HSE06 run on PdCu4In (F-43m), Ga substituting for In, 1 in 4 finished: average DOS within approximately ±0.4 eV of the Fermi level = 0.262 states/eV per atom
N12 run on B2 CoGa (Pm-3m), Al substituting for Co, 1 in 16 finished: average DOS within approximately ±0.4 eV of the Fermi level = 0.551 states/eV per atom, near-E_F spin polarization = 12.06 %, net μ_spin per cell = 4.284 μB, largest local magnetic moment (spin contribution) = 0.407 μB
HSE06 run on α′-Ag3In, Mn_In center, 1-in-8 replacement finished: average DOS within approximately ±0.4 eV of the Fermi level = 0.265 states/eV per atom, near-E_F spin polarization = -0.87 %, net μ_spin per cell = 4.769 μB, largest local magnetic moment (spin contribution) = 4.715 μB
LDA run on cubic GaS8Ti4 (#216) finished: average DOS within approximately ±0.4 eV of the Fermi level = 0.651 states/eV per atom
PBEsol run on YPdAu4 (R3m), In substituting for Au (6-fold site), 1 in 16 finished: average DOS within approximately ±0.4 eV of the Fermi level = 0.429 states/eV per atom
TASK run on La6NiSn2 (P31m), neutral Sn vacancy, 27-atom cell (remark: doubtful: the cells may differ in a second way, such as a distortion that only some of them made, so their differences needn't come from the stated change) finished: average DOS within approximately ±0.4 eV of the Fermi level = 0.878 states/eV per atom
MVS run on Mg3Ru2Ga3 (P-62m), neutral Ru vacancy, 24-atom cell finished: average DOS within approximately ±0.4 eV of the Fermi level = 0.416 states/eV per atom
r²SCAN run on Ca3Ag2Zn2P4 (P-3m1), Na substituting for Ca (next to 3 Ag, 6 P and 3 Zn), 1 in 9 finished: average DOS within approximately ±0.4 eV of the Fermi level = 0.073 states/eV per atom
PBEsol run on MnPdTe (R3m) finished: average DOS within approximately ±0.4 eV of the Fermi level = 0.308 states/eV per atom, largest local magnetic moment (spin contribution) = 4.179 μB
PBEsol run on Mn5Si3-type Si3Zr5 (#193), Nb_Zr center (8-fold site), 1-in-20 replacement finished: average DOS within approximately ±0.4 eV of the Fermi level = 0.523 states/eV per atom
HSE06 run on HfNbTi2O8 (C222) finished: average DOS within approximately ±0.4 eV of the Fermi level = 0.137 states/eV per atom, near-E_F spin polarization = 72.05 %, largest local magnetic moment (spin contribution) = 0.378 μB
PBEsol run on tetragonal LaZr8 (#139), V_Zr^{0} center (next to 1 La and 11 Zr), calculated in a cell of 27 atoms finished: average DOS within approximately ±0.4 eV of the Fermi level = 1.329 states/eV per atom
PBEsol run on cubic Ge3La4 (#220), La_i^{0} center, calculated in a cell of 28 atoms (remark: doubtful) finished: average DOS within approximately ±0.4 eV of the Fermi level = 0.634 states/eV per atom
PBEsol run on monoclinic Al7CaCu2Y2 (#12), C_i^{0} center, calculated in a cell of 36 atoms finished: average DOS within approximately ±0.4 eV of the Fermi level = 0.362 states/eV per atom
r²SCAN+SOC run on hexagonal Ga3PtZr2 (#194), V_Pt^{0} center, calculated in a cell of 36 atoms finished: average DOS within approximately ±0.4 eV of the Fermi level = 0.738 states/eV per atom
HSE06 run on rhombohedral BaRh2Zn (#166) finished: average DOS within approximately ±0.4 eV of the Fermi level = 0.358 states/eV per atom, Hill shear modulus = 28.20 GPa, VRH Young's modulus = 75.34 GPa, elastic constant C11 = 184.2 GPa, elastic constant C12 = 77.75 GPa, elastic constant C13 = 21.76 GPa
r²SCAN run on rhombohedral C3P2Ti5 (#166), V_C^{0} center (site 1 of 2), calculated in a cell of 40 atoms finished: average DOS within approximately ±0.4 eV of the Fermi level = 0.413 states/eV per atom
r²SCAN run on hexagonal Co2Sc (#194) finished: average DOS within approximately ±0.4 eV of the Fermi level = 0.892 states/eV per atom, near-E_F spin polarization = -47.53 %, largest local magnetic moment (spin contribution) = 1.687 μB
PBEsol run on Y8SiBi3Te4 (R-3m), neutral Te vacancy (site 1 of 2), 32-atom cell finished: average DOS within approximately ±0.4 eV of the Fermi level = 0.449 states/eV per atom
HSE06 run on monoclinic Al4CoCu2 (#12), Ag_Cu center, 1-in-10 replacement finished: average DOS within approximately ±0.4 eV of the Fermi level = 0.314 states/eV per atom
optB88-vdW run on In8Te3Se2S3 (Cm), neutral Te vacancy (site 1 of 3), 48-atom cell finished: average DOS within approximately ±0.4 eV of the Fermi level = 0.323 states/eV per atom
MVS run on orthorhombic NbNiTa (#70) finished: average DOS within approximately ±0.4 eV of the Fermi level = 0.998 states/eV per atom
HSE06 run on LaHf2Pd9 (P4/mmm), neutral La-on-Pd antisite (site 3 of 4), 24-atom cell finished: average DOS within approximately ±0.4 eV of the Fermi level = 0.335 states/eV per atom
revTPSS run on cubic MgNi4Sb (#216), Ag_Mg center, 1-in-4 replacement finished: average DOS within approximately ±0.4 eV of the Fermi level = 1.009 states/eV per atom